Q: What does HSE give for an arsenic dopant on a tin site (site 2 of 2) in ordered Sn₀.₂₅Si₀.₇₅ [P3m1, trigonal] (on 1 of 8 sublattice sites)?
A: The substitution energy is 0.16 eV.

Q: What does rMS-RPBEl give for Al substituting for Sn (site 1 of 2) in MgPbSnS3 [P3m1] (1 in 8) (remark: doubtful: it includes the strain energy of another functional's geometry)?
A: The substitution energy is -0.50 eV.

Task: estimate the AM05 result for a barium dopant on a lanthanum site (7-fold site) in lanthanum monosilicate [P2₁/c, monoclinic] (on 1 of 8 sublattice sites) (remark: doubtful: it includes the strain energy of another functional's geometry).
Answer: substitution energy 4.28 eV

Task: estimate the optPBE-vdW result for Cl substituting for Se (next to 6 Sn) in SrSn2Se3 [P-3m1] (1 in 12).
Answer: substitution energy -0.03 eV

Task: estimate the HSE result for Si substituting for Ge in LaTaGe [P4/nmm] (1 in 8) (remark: doubtful: it includes the strain energy of another functional's geometry).
Answer: substitution energy 0.03 eV

Task: estimate the r2SCAN+rVV10 result for Br substituting for Cl in Cs2NaFeCl6 [I4/mmm] (1 in 18).
Answer: substitution energy 0.43 eV

Q: What does SOGGA give for an oxygen dopant on a nitrogen site (next to 4 Sc and 2 Y) in Y₂Sc₃InN₆ [P2/m, monoclinic] (on 1 of 12 sublattice sites) (remark: doubtful: it includes the strain energy of another functional's geometry)?
A: The substitution energy is -2.83 eV.

Q: What does GGA-PBEsol give for a platinum dopant on a silver site (site 1 of 2) in Ag₂HgGeTe₄ [I-4, tetragonal] (on 1 of 8 sublattice sites)?
A: The substitution energy is 0.31 eV.

Q: What does LDA give for an iodine dopant on a selenium site in Cd₄SSe₂Te [I-42m, tetragonal] (on 1 of 8 sublattice sites) (remark: doubtful: it includes the strain energy of another functional's geometry)?
A: The substitution energy is 0.57 eV.

Task: estimate the OFR2 result for a germanium dopant on a gallium site in Hf₅GaSb₃ [P6₃/mcm, hexagonal] (on 1 of 4 sublattice sites) (remark: doubtful: it includes the strain energy of another functional's geometry).
Answer: substitution energy -0.22 eV

Task: estimate the GGA-PBEsol result for an yttrium dopant on a barium site in BaSr₂SnN [P2/m, monoclinic] (on 1 of 6 sublattice sites).
Answer: substitution energy -1.67 eV

Task: estimate the MS0 result for a chlorine dopant on a bromine site in FrMnBr₃ [P6₃/mmc, hexagonal] (on 1 of 18 sublattice sites) (remark: not the ground state; doubtful: it includes the strain energy of another functional's geometry).
Answer: substitution energy -0.36 eV

Q: What does r2SCAN+rVV10 give for a tellurium dopant on a sulfur site (site 1 of 3) in BeLa₃AlS₇ [P6₃, hexagonal] (on 1 of 28 sublattice sites)?
A: The substitution energy is 1.87 eV.

Q: What does HSE give for a zinc dopant on an iron site in perovskite strontium ferrate(IV) (on 1 of 8 sublattice sites) (remark: doubtful)?
A: The substitution energy is 2.36 eV.

Q: What does r²SCAN give for a lithium dopant on a mercury site (site 2 of 3) in ordered Hg₀.₆Zn₀.₄Se [Cm, monoclinic] (on 1 of 9 sublattice sites) (remark: doubtful)?
A: The substitution energy is -1.30 eV.

Q: What does PET-OMat-S (machine-learned potential) give for a gallium dopant on an indium site in Bi2Te3-type indium sesquitelluride (on 1 of 14 sublattice sites) (remark: doubtful: it includes the strain energy of another functional's geometry)?
A: The substitution energy is 0.28 eV.